[LDA against the same structure] Th2N2Te in P-3m1, compare: structure: LDA energy relative to the lower-energy structure reported for its trial = 78 meV per atom
[LDA against the same structure] VOF3 (vanadium trifluoride oxide) in Cc, compare: structure: LDA energy relative to the lower-energy structure reported for its trial = 33 meV per atom
[LDA against the same structure] ZrPtGe in Pnma, compare: structure: LDA energy relative to the lower-energy structure reported for its trial = -28 meV per atom
[LDA against the same structure] SrO2 (strontium dioxide) in I4/mmm, compare: structure: LDA energy relative to the lower-energy structure reported for its trial = 16 meV per atom